According to HSE, an In atom (bonded to 5 O at 2.08 to 2.17 Å; 5.2 Å from the defect's centre; 1.2 Å into the amorphous InGaZnO4 from the interface) at an O vacancy with added H (charge +3; 2.4 Å into the amorphous InGaZnO4 from the interface) in a stack of model 2 of an amorphous SiO₂ film on amorphous InGaZnO₄ (remark: one small model of the interface; includes a wider rearrangement of the stack; an unsure alignment; atoms move off their sites; the passivant doesn't stay bonded at the defect) has an intrinsic-atomic-orbital (IAO) charge of In (ground state) of 1.27 e. According to HSE, an In atom (bonded to 5 O at 2.07 to 2.44 Å; 5.2 Å from the defect's centre; 0.6 Å into the amorphous Al2O3 from the interface) at an O vacancy with added H (charge +3; 0.9 Å into the amorphous In3GaZn2O8 from the interface) in a stack of a-Al₂O₃ on a-In₃GaZn₂O₈ (remark: one small model of the interface; includes a wider rearrangement of the stack; atoms move off their sites; the passivant doesn't stay bonded at the defect) has an intrinsic-atomic-orbital (IAO) charge of In (ground state) of 1.33 e.